- hydroxylated α-Al2O3(1-102) substrate with 4.1 × 10¹⁴ terminal and 4.1 × 10¹⁴ bridging OH groups per cm², surface Al atom (bonded to 5 O; 1.8 Å below the surface's top heavy atom; one of 5 alike): HSE06 ΔSCF on r2SCAN+rVV10 geometries Al 2p3/2 CLS relative to the substrate component 0.52 eV
- clean (110)-oriented NiAl surface, surface Al atom (bonded to 6 Ni and 4 Al, and to In of the adsorbate; 0.1 Å below the adsorbate-free surface's top heavy atom; one of 2 alike) beside reacted InMe3 (split into C2H6In (on Al and Ni) and CH3 (on Al and Ni)), coverage 1.08 per nm²: r2SCAN ΔSCF on r2SCAN+rVV10 geometries (remark: its lab check passed, but had no case like this; other products may be lower) Al 2p3/2 CLS relative to the substrate component -0.03 eV, initial-state component of the Al 2p3/2 binding energy shift with respect to the substrate line 0.22 eV, screening component of the substrate-referenced aluminum 2p3/2 binding-energy shift -0.25 eV
- clean (110)-oriented RuAl surface, surface Al atom (bonded to 6 Ru and 3 Al, and to 2 C of the adsorbate; 0.3 Å below the adsorbate-free surface's top heavy atom) beside intact adsorbed NiCp2, coverage 1.00 per nm²: PBEsol ΔSCF on r2SCAN+rVV10 geometries (remark: its lab check passed, but had no case like this; partly dissociated, with a bond stretched by over 18%) Al 2p3/2 CLS relative to the substrate component 0.27 eV